Calculated properties

According to HSE, Cs3RbTl2Cl10 in Pmm2 (remark: doubtful: the cell and its end members may not have kept one structure) has a mixing energy relative to Cs2TlCl5 and Rb2TlCl5 in the I4mm structure of 0.813 meV/atom.